WC run on RbAgF3 (Pm-3m), started as I4/mcm (remark: doubtful: it includes the strain energy of another functional's geometry) finished: relative total energy (Pm-3m phase taken as zero) = -0.65 meV/atom
PBE run on CuHg3 (P63/mmc) (remark: doubtful: it includes the strain energy of another functional's geometry) finished: relative total energy (Pm-3m phase taken as zero) = -42.82 meV/atom
LDA run on caesium lead bromide (Amm2) (remark: doubtful: it includes the strain energy of another functional's geometry) finished: relative total energy (Pm-3m phase taken as zero) = -27.43 meV/atom
RPBE run on wurtzite gallium(III) antimonide, initially wurtzite finished: relative total energy (Pm-3m phase taken as zero) = -341.6 meV/atom
LDA run on PbZrO3 (Amm2) (remark: doubtful: it includes the strain energy of another functional's geometry) finished: relative total energy (Pm-3m phase taken as zero) = -49.79 meV/atom
PBE+D3(BJ) run on caesium lead triiodide (P4/mbm) (remark: doubtful: it includes the strain energy of another functional's geometry) finished: relative total energy (Pm-3m phase taken as zero) = -34.96 meV/atom
LDA run on CsHgBr3 (P6_3mc) (remark: doubtful: it includes the strain energy of another functional's geometry) finished: relative total energy (Pm-3m phase taken as zero) = 2.74 meV/atom
LDA run on elemental tin (Fmmm) (remark: doubtful: it includes the strain energy of another functional's geometry) finished: relative total energy (Pm-3m phase taken as zero) = 13.42 meV/atom
SevenNet-0 (machine-learned potential) run on lead hafnium oxide (Amm2) finished: relative total energy (Pm-3m phase taken as zero) = -29.63 meV/atom
MACE-MPA-0 (machine-learned potential) run on lead metastannate (I4/m) finished: relative total energy (Pm-3m phase taken as zero) = -3.12 meV/atom
PBEsol run on rhodium monogermanide (P6_3mc) (remark: doubtful: it includes the strain energy of another functional's geometry) finished: relative total energy (Pm-3m phase taken as zero) = 434.9 meV/atom
PBE run on Na3SI (Pm-3m), geometry optimized from trigonal R32 finished: relative total energy (Pm-3m phase taken as zero) = 0.00 meV/atom
r²SCAN run on Cr3Ge (Cmmm) (remark: doubtful: it includes the strain energy of another functional's geometry) finished: relative total energy (Pm-3m phase taken as zero) = 82.04 meV/atom
WC run on caesium lead fluoride (I4/mcm) (remark: doubtful: it includes the strain energy of another functional's geometry) finished: relative total energy (Pm-3m phase taken as zero) = -7.47 meV/atom
WC run on cubic perovskite barium zirconium oxide, starting from the R3m structure (remark: doubtful: it includes the strain energy of another functional's geometry) finished: relative total energy (Pm-3m phase taken as zero) = 2.58 meV/atom
LDA run on SrHfO3 (P4/mbm) (remark: doubtful: it includes the strain energy of another functional's geometry) finished: relative total energy (Pm-3m phase taken as zero) = -31.40 meV/atom
rigid-ion Morse (force field) run on strontium zirconium trioxide (P4mm) finished: relative total energy (Pm-3m phase taken as zero) = 0.00 meV/atom
PET-OMat-S (machine-learned potential) run on ReO3-type aluminium trifluoride, geometry optimized from trigonal R32 finished: relative total energy (Pm-3m phase taken as zero) = 0.00 meV/atom
PBEsol+U run on barium metatitanate (Amm2) (remark: doubtful) finished: relative total energy (Pm-3m phase taken as zero) = 0.02 meV/atom
LDA run on sodium metaniobate (Pna2_1) finished: relative total energy (Pm-3m phase taken as zero) = -33.70 meV/atom
PBE run on SnZrO3 (Pm-3m), Pmmm initial structure finished: relative total energy (Pm-3m phase taken as zero) = 0.00 meV/atom
PBE run on cubic lead(II) titanate (Pm-3m), Pmmm initial structure (remark: doubtful: it includes the strain energy of another functional's geometry) finished: relative total energy (Pm-3m phase taken as zero) = -0.12 meV/atom
TPSS run on hexagonal yttrium monoaluminate (P6_3/mmc) (remark: doubtful: it includes the strain energy of another functional's geometry) finished: relative total energy (Pm-3m phase taken as zero) = 5.76 meV/atom
PBE run on h-tungstia (P6/mmm) finished: relative total energy (Pm-3m phase taken as zero) = 2.54 meV/atom